DFT results

Calculations on LaYPt$_{2}$ (Amm2, No. 38) with DFT-PBEsol (remark: without LO-TO splitting) yield a highest zone-center phonon of 154 cm-1.
With DFT-PBEsol, we obtain for Au$_{2}$ZnSiS$_{4}$ (Pmn2$_{1}$, No. 31) (remark: without LO-TO splitting) a highest zone-center phonon of 514 cm-1.
Calculations on CS$_{14}$ (R$\bar{3}$m, No. 166) (at 6 gigapascals) with HSE06+D3 (remark: without LO-TO splitting) yield a highest zone-center phonon of 1566 cm-1.
Calculations on KBrCl$_{2}$ (P6$_{3}$/mmc, No. 194) with DFT (LDA) (remark: without LO-TO splitting) yield a highest zone-center phonon of 314 cm-1.
With SevenNet-l3i5+D3(BJ) (machine-learned potential), we obtain for Sc$_{7}$InN$_{8}$ (I4/mmm, No. 139) (remark: without LO-TO splitting) a highest zone-center phonon of 627 cm-1.
Calculations on chalcopyrite zinc tin diarsenide (I$\bar{4}$2d, No. 122) (-1.6% strain applied along the [001] axis) with PET-OMat-S+D3(BJ) (machine-learned potential) (remark: without LO-TO splitting) yield a highest zone-center phonon of 242 cm-1.
With DFT-r2SCAN, we obtain for Hf$_{2}$Si$_{2}$TeSe (P4mm, No. 99) (remark: without LO-TO splitting) a highest zone-center phonon of 331 cm-1.
Calculations on Hf$_{5}$S$_{2}$Se$_{6}$Te$_{2}$ (P3m1, No. 156) with rVV10 (remark: without LO-TO splitting) yield a highest zone-center phonon of 290 cm-1.